Calculations on EuAuCd [Pnma, orthorhombic] with r²SCAN yield a states at the Fermi level of 0.70 per eV per atom.

With r²SCAN, we obtain for Ti2NbGe6 [C222] a nearest neighbours (Ge–Ge) of 2.65 Å, a nearest neighbours (Ti–Ge) of 2.67 Å and a nearest neighbours (Nb–Ge) of 2.70 Å.

Calculations on Cs2MnAuS4 [Amm2, orthorhombic] with r2SCAN+rVV10 yield an electron density of states mass of 1.3 m_e, an effective density of conduction states at 300 K of 3.6e+19 per cm³, a distance to the next conduction band of its spin of 0.37 eV, a hole mass of 3.7 m_e, a hole density of states mass of 5.5 m_e and an effective density of valence states at 300 K of 3.3e+20 per cm³.

Calculations on Y2Zn3Ge4 [Cmce, orthorhombic] with r²SCAN yield a states at the Fermi level of 0.31 per eV per atom.

With r2SCAN+rVV10, we obtain for Th6As2P3S [C2/m, monoclinic] a reflectance (450 nm) of 24 %, a reflectance (550 nm) of 18 %, a reflectance (633 nm) of 32 % and a reflectance (650 nm) of 37 %.

Calculations on SrPa(BO3)2 [R-3, rhombohedral] with r²SCAN yield a site moments (Pa) of 0.81 μB.

Calculations on YZrAu2 [Amm2, orthorhombic] with r²SCAN yield a states at Fermi level with spin-orbit coupling of 0.68 per eV per atom.

Calculations on RbKSe3 [Cmc21, orthorhombic] with r2SCAN+rVV10 yield an electron mass (along a) of 0.27 m_e, an electron mass (along c) of 0.54 m_e and an electron mass (along b) of 5.7 m_e.

Calculations on Li2AgIBr2 [Cmc21] with HSE yield a computed band gap of 4.2 eV.

Calculations on Y2NiIr4P3 [P-4m2] with r²SCAN yield a volume of 16 Å³ per atom.

With r2SCAN+rVV10, we obtain for W3MoTe4Se4 [P3m1, trigonal] a shear modulus of 34.8 GPa, a Young's modulus of 83.4 GPa, a Poisson ratio of 0.20, a density of 8.85 g/cm³, a hydrostatic bulk modulus of 36.9 GPa and a universal anisotropy index of 3.1.

With r²SCAN, we obtain for CrRh4CuAl2 [P4/mmm] a field gradient Vzz (Cr) of -0.06 ×10²¹ V/m², a field gradient's asymmetry (Cr) of 0.76, a quadrupole coupling size (Cr) of 0.228 MHz, a highest NQR line (Cr) of 0.124 MHz, a field gradient Vzz (Rh) of -3.44 ×10²¹ V/m² and a field gradient's asymmetry (Rh) of 0.99.

With r²SCAN, we obtain for Ra2Ca(BO3)2 [C2/m, monoclinic] an energy of formation of -3.0 eV per atom.

Calculations on Ba3CaFe2O9 [P63/mmc, hexagonal] with r2SCAN+U yield a distance to the next valence band of its spin of 0.00 eV.

With r²SCAN, we obtain for V7Fe6 [R-3m, rhombohedral] a states at the Fermi level of 0.85 per eV per atom.

Calculations on La5Rh2Sn [I4/mcm] with r²SCAN yield a volume of 29 Å³ per atom.

With r²SCAN, we obtain for SrIr2CuGa4 [R-3m] a volume of 18 Å³ per atom.

Calculations on Hf2Zr2Co2In5 [P2/m, monoclinic] with r²SCAN yield an energy of formation of -0.4 eV per atom.

With r²SCAN, we obtain for Rb3TeF8 [I-42m, tetragonal] an energy of formation of -2.6 eV per atom.

Calculations on Fr2KGaCl6 [Fm-3m, cubic] with r2SCAN+rVV10 yield an energy of formation of -2.0 eV per atom.

With r²SCAN, we obtain for NbMnIr6 [P-6m2] a resistivity times mean free path along worst axis of 15.6 ×10⁻¹⁶ Ω m².

With r²SCAN, we obtain for Sr3Au3Zn2 [Cmcm, orthorhombic] a mean Bader charge (Sr) of 1.36 e, a mean Bader charge (Au) of -1.32 e and a mean Bader charge (Zn) of -0.05 e.

Calculations on C16H18O2 [P21/c, monoclinic] with r2SCAN+rVV10 yield a mean Bader basin volume (C) of 9.9 Å³, a mean Bader basin volume (H) of 6.6 Å³ and a mean Bader basin volume (O) of 14.0 Å³.

With r2SCAN+rVV10, we obtain for Li3PmHo2Te6 [C2/m, monoclinic] a mean electron mass of 0.39 electron masses.